Computed values

Task: estimate the r2SCAN+rVV10 result for Na3PaNp2Te6 (space group C2/m).
Answer: computed energy gap including spin-orbit interaction 0.00 eV